DFT results

CH₃(ad) on Rh(111) precovered with the same species at an areal density of 7.9 nm⁻², lateral cell area: 1.01 nm²
functional: rev-vdW-DF2
remark: the layer rearranges into a higher form than its reference, and a lower one may exist; the search may have missed a lower arrangement of the layer
shortest bond from adsorbate C to surface Rh: 2.10 Å
longest C-H bond length within the adsorbate: 1.10 Å